DFT results

When Cs2MnBr6(110) surface [#225] (11.2 Å film) is calculated with HISS, the magnetic moment per atom is 0.33 μ_B/atom. We ran PBEsol on Zr2Pt2AlBi(110) surface [#122] (6.7 Å film) and found that its surface energy σ is 1.76 J m⁻². We ran r²SCAN on the (001) surface of Ti4W [P21/m] (20.7 Å film) and found that its WF is 3.37 eV. When a neutral Sn vacancy (site 1 of 2) in SnGe3 [C2] (36-atom cell) is calculated with r²SCAN, the average nearest-neighbor outward relaxation at the defect site is -0.442 Å and the largest host-atom relaxation distance is 0.570 Å. We ran r²SCAN+rVV10 on Ta2Nb2CN(11-20) surface [#156] (9.3 Å film) and found that its calculated E_gap is 0.00 eV. We ran LDA on Cu substituting for Sn (site 1 of 2) in CdSn3Te4 [P4/mmm] (1 in 12) and found that its DOS within ~0.4 eV of EF is 0.300 states/eV per atom. When TiNH [#129] is calculated with r²SCAN, the optical reflectance for 589 nm light is 38.43 %, the real refractive index (589 nm) is 4.189, the real refractive index (193 nm) is 2.189 and the extinction coefficient at 193 nm is 1.695. When La2ZnAs4 [#115] is calculated with r²SCAN-L, the DOS within ~0.4 eV of EF is 0.264 states/eV per atom. When a (101)-oriented film of Ra2TeH2 (about 8 Å thick (on the ordered crystal's own axes), with I for the outermost H) is calculated with HSE06, the electron affinity (EA) is 1.69 eV. We ran PBEsol on the (001) surface of Mg2PdSn2 [I41/amd] (9.8 Å film) (remark: doubtful) and found that its DOS within ~0.2 eV of EF is 0.448 states/eV per atom. When Sb substituting for N (site 1 of 3) in Ta2Nb4CN5 [P-6m2] (1 in 20) is calculated with SCAN+rVV10, the DOS within ~0.4 eV of EF is 0.285 states/eV per atom. When a neutral Nb interstitial in InNbO4 [Pnc2] (24-atom cell) is calculated with SCAN, the total spin moment per cell is 1 μB and the largest on-site spin moment is 0.428 μB.